First-principles data

- low-density non-crystalline InGaZnO<sub>4</sub> (mass density 5.53 g/cm³), O atom (of a hydroxyl; neighbours Zn at 2.05 Å (which has 3 O), In at 2.14 Å (5 O); H at 0.973 Å; 0.97 Å from the defect) at interstitial H (charge -1; as a hydroxyl; nearest metals Zn at 2.6 Å, In at 2.8 Å, Ga at 2.9 Å, Ga at 2.9 Å and In at 3.1 Å): HSE06 ΔSCF on r2SCAN geometries (remark: a learned potential made the glass; it may ionize in a larger cell; metals trap two of the electrons, and in HSE06 such forms are almost never as stable as charge +1; without the cell's charged background, about 0.2 eV higher per unit of positive charge) core-level O 1s binding-energy shift (relative to its element's mean in the defect-free film) 0.12 eV